DFT results

polar Pca2₁ phase of HfO$_2$ with 6.25 cat.% La and 6.25 cat.% V, stress-free, one quasi-random Hf28La2V2O64 cell, single domain, axis 1 the long one and 3 along the polarization as counted from fluorite / r²SCAN+rVV10 (remark: functionals disagree widely) / e33^clamped-ion: 0.58 C/m2 / e33 − e33^(0), with e33^(0) the clamped-ion term: -1.91 C/m2
wurtzite ZnO with Al on 4.17% of the cation sites and compensating vacancies on 2.08% of the cation sites, stress-free, one quasi-random Zn45Al2O48 cell, single domain / r²SCAN+rVV10 / e33^clamped-ion: -0.65 C/m2 / e33 − e33^(0), with e33^(0) the clamped-ion term: 2.01 C/m2 / elastic stiffness coefficient C33, clamped-ion contribution: 316 GPa